First-principles data

At the CCSD(T)//ωB97X-D3(BJ) level, the gas-phase ion-pair formation e⁻ + BH(PH3) → BH⁻ + PH3⁺ + e⁻ (remark: not checked against measurements) shows a minimum energy thermochemically required for the reaction at 0 K of 10.38 eV.

According to r²SCAN+rVV10, a free-standing ZrO2 slab (parent phase: polar orthorhombic Pca21, orientation: (111), cation layers: 5) (P ∥ c, 1 × (O → 2 F) per face, 46 Å² cell) (remark: not checked against measurements; it may have no barrier to the lower form; only metastable; the k-mesh can miss a band edge) has an electron affinity χ of the positively poled surface, referenced to the bulk conduction band minimum of 3.12 eV and a depth of the bulk conduction band minimum below the vacuum level of the negative polar face of 4.38 eV.

At the LAK ΔSCF on r²SCAN geometries level, an O atom (neighbours Ga at 1.85 Å (which has 3 O), Ga at 1.90 Å (4 O), In at 2.14 Å (5 O); 2.93 Å from the defect) at an O vacancy holding one H (charge -1; as H on metal; the missing O was bonded to 1 Ga and 3 Zn; nearest metals Ga at 1.7 Å, Zn at 2.0 Å, Zn at 2.5 Å, Zn at 2.6 Å and Zn at 3.3 Å) in amorphous In-Ga-Zn oxide (In:Ga:Zn = 1:1:4) (remark: not checked against measurements; a learned potential made the glass; it may ionize in a larger cell; metals trap two of the electrons, and in HSE06 such forms are almost never as stable as charge +1; includes a lasting rearrangement of the glass; without the cell's charged background, about 0.2 eV higher per unit of positive charge) shows an O 1s core-level binding energy shift relative to the O average in the defect-free film of -0.21 eV.

At the DFT (PBEsol) level, S substituting for Mo at the coincidence interface of tetragonal MoSi2(110) with β-Si3N4(0001) (1 solute per 0.53 nm², 3:1 surface unit cell match, twist angle 29.9°, Si3N4 strain 3.1% and 2.8%) (remark: the same calculation in r2SCAN missed its lab check; an idealized interface, with no sites tried inside the Si3N4; the fracture surfaces are metastable; includes a transfer of charge that parted faces wouldn't have) shows a ΔW_sep per solute atom (Rice-Wang), solute on the Si3N4 fracture surface, negative for embrittlement of 0.38 eV.

At the binary-encounter-Bethe (BEB) theory on Hartree-Fock orbitals with an ωB97M-V threshold level, gaseous GaCl3(OH2) (name: aquatrichlorogallium) (remark: not checked against measurements) shows a total electron ionization cross section at 100 eV of 13.4 Å², a total electron ionization cross section at 200 eV of 10.8 Å², a total electron ionization cross section at 500 eV of 6.49 Å² and a total electron ionization cross section at 1000 eV of 4.01 Å².

According to transition-state theory on optB88-vdW//r²SCAN+rVV10, the reaction SiHCl3 → SiHCl2* + Cl* (opening one of the surface's Si-Ge bonds) on Cl-terminated Si0.5Ge0.5(100)-(2×1) (one Cl per dimer atom) (1.22 nm² slab cell, gas phase at 10 Pa) (remark: r2SCAN+rVV10 missed its lab check on sticking probabilities; a lower path may exist; one random arrangement of the alloy; the product can fall back, so it assumes a further step that takes 1 s; with estimated vibrations) has a log10 of the net rate per site in s⁻¹ at 150 °C, for this reaction in the absence of competing ones of -27.2, a log10 of the net rate per site in s⁻¹ at 250 °C, for this reaction in the absence of competing ones of -24.1, a log10 of the net rate per site in s⁻¹ at 350 °C, for this reaction in the absence of competing ones of -22.3 and a log10 of the net rate per site in s⁻¹ at 450 °C, for this reaction in the absence of competing ones of -21.1.

At the r2SCAN meta-GGA level, the vacancy-F pair (V(O)–F(O)) in monoclinic hafnium oxide (O sites: CN = 4 to Hf, d_avg = 2.20 Å, and CN = 3 to Hf, d_avg = 2.08 Å, M = 1 μB (q = +2), 0 μB (q = +1), metastable at q = +2) (remark: the pair isn't bound at some charges; the host also self-traps holes; such barriers missed their lab check, and real ones can be far lower) shows a height of the crossing point above the initial-state minimum in the configuration coordinate diagram, hole capture at q = +1 of 0.88 eV and a Marcus hole-capture barrier, q = +1 of 0.81 eV.

At the RPBE+D4 level, diffusion of the Sc self-interstitial along the coincidence interface of Al3Sc(111) with two sheets of graphene (matched at 3:16 surface cells, rotated by 30°, graphene strained by 1.8% and 1.8%) (remark: the same calculation in r2SCAN missed its lab check; an idealized interface; the defect's lowest form includes an antisite, and might come apart) shows a segregation energy of the defect from the Al3Sc lattice interior (negative = trapped at the boundary) of -3.77 eV.

At the r²SCAN+rVV10 level, the reaction [C6H13S]* + MoO2Cl2 → Cl* + [C6H13S]MoO2Cl at a full inhibitor layer of hexanethiol (bound by HexSH → C6H13S* + ½ H2; 5.6 per nm²), less one molecule per cell, on clean TiN(100) (simulation cell cross-section 1.78 nm²) (remark: not checked against measurements; its electronic state is in doubt) shows a reaction energy to the adsorbed products, relative to the separated reactants of -1.16 eV.

According to HSE06 on r²SCAN geometries, an In atom (bonded to 5 O; 3.28 Å from the defect) at an O vacancy holding two H (charge 0; as two H on metals; the missing O was bonded to 3 In and 1 Ga; nearest metals Ga at 1.9 Å, In at 2.3 Å, In at 2.4 Å, In at 2.8 Å and In at 3.6 Å) in amorphous InGaZnO4 of low density (5.53 g/cm³) (remark: such values missed their lab check, which had only other elements; a learned potential made the glass; includes a lasting rearrangement of the glass) has a C_Q(¹¹⁵In) of 178 MHz.

At the B2GP-PLYP-D3(BJ)//ωB97X-D3(BJ) level, the gas-phase dissociative ionization e⁻ + EtOH → CH3CHOH⁺ + H + 2 e⁻ (parent molecule: ethanol) (remark: this method's mean absolute error is over its lab check's limit) shows a minimum energy thermochemically required for the reaction at 0 K of 10.60 eV.

According to r2SCAN meta-GGA, a Zn atom (bonded to 4 O; 2.23 Å from the defect) at an O vacancy (charge +2; the missing O was bonded to 1 In and 3 Zn; nearest metals Zn at 2.2 Å, In at 2.4 Å, Zn at 2.8 Å, Ga at 3.0 Å and Zn at 3.0 Å) in amorphous mixed oxide of indium, gallium and zinc in the atomic proportions 1:3:6 (remark: such values missed their lab check; a learned potential made the glass) has a nuclear quadrupole coupling constant C_Q of ⁶⁷Zn of 16.5 MHz and an asymmetry parameter η of the electric field gradient tensor of 0.82.

At the one-shot HSE06 on r²SCAN+rVV10 orbitals and geometries level, a free-standing (-101) film of 8 cation layers cut from monoclinic (P21/c) Hf0.5Zr0.5O2 (Hf and Zr in alternate planes, with 3 HCl taken up on each face per 35 Å² cell) (remark: this method missed its lab check; sensitive to the arrangement of H; the k-mesh can miss a band edge) shows an ionization energy (IE) from the bulk VBM to the mean vacuum level of the two faces of 9.18 eV.

According to TASK on r²SCAN geometries, SnO2 (P42/mnm) with Hf on 6.25% of the Sn sites (1.7×10²¹ cm⁻³) (periodic array of neutral dopants, at the undoped r2SCAN lattice, no spin-orbit coupling) (remark: not checked against measurements) has a dopant scattering strength for electrons 1.90 eV from the band edge at scattering vector 0.82 Å⁻¹, as rms matrix element times cell volume of 52 eV Å³.

According to LAK on r²SCAN geometries, a Ga atom (bonded to 4 O; 2.98 Å from the defect) at an O vacancy holding two H (charge 0; as two H on metals; the missing O was bonded to 2 In and 1 Ga; nearest metals In at 1.8 Å, Ga at 1.8 Å, In at 2.3 Å, Ga at 3.1 Å and Ga at 3.2 Å) in amorphous mixed oxide of indium, gallium and zinc in the atomic proportions 1:3:2 (remark: such values missed their lab check; a learned potential made the glass) has a nuclear quadrupole coupling constant C_Q of ⁷¹Ga of 14.4 MHz.

At the r²SCAN+rVV10 level, polar orthorhombic (Pca21) HfO2 with Y on 6.25% of the cation sites, compensating vacancies on 1.56% of the O sites and uncompensated vacancies on 1.56% of the O sites (stress-free, one quasi-random Hf30Y2O62 cell) (remark: not checked against measurements) shows an isotropic aggregate bulk modulus, (KV + KR)/2 of 217 GPa and an arithmetic mean of the Voigt and Reuss shear moduli of 108 GPa.